First-principles data

- AlCdClS2 (#10): PBEsol+D3(BJ) hole effective mass (harmonic mean over directions) 0.831 m0